| compound | case | theory | remark | result |
|---|---|---|---|---|
| amorphous InGaZnO4 of low density (5.53 g/cm³) | O atom (bonded to 2 In, 1 Ga and 1 Zn; 2.63 Å from the defect) at an O vacancy holding one H (charge -1; as H on metal; the missing O was bonded to 1 In, 1 Ga and 1 Zn; nearest metals Zn at 1.8 Å, In at 2.4 Å, Ga at 2.8 Å, In at 2.9 Å and Zn at 3.0 Å) | HSE06 on r2SCAN geometries | such values missed their lab check; a learned potential made the glass; metals trap two of the electrons, and in HSE06 such forms are almost never as stable as charge +1; includes a lasting rearrangement of the glass | ¹⁷O quadrupole coupling constant (C_Q) -2.14 MHz |
| (0001)-oriented α-quartz (SiO2) with surface fluorine at an areal density of 9.7 atoms/nm² | etch step (*O)2SiF2 + COF2(g) → (*O)SiF3 + *OCOF (COF2 breaking the Si-O back bond), simulation cell of 1.44 nm² | transition-state theory on HSE06-D3(BJ)//r2SCAN+rVV10 | r2SCAN+rVV10 missed its lab check on barriers | log10 reaction rate (s⁻¹ per free site, from gas, 1 Torr, 25 °C) -37.3; log10 reaction rate (s⁻¹ per free site, from gas, 1 Torr, 250 °C) -21.2; log10 reaction rate (s⁻¹ per free site, from gas, 1 Torr, 600 °C) -12.5; log10(k/s⁻¹) for barrier crossing from the adsorbed state at 25 °C -29.6; log10(k/s⁻¹) for barrier crossing from the adsorbed state at 250 °C -12.4 |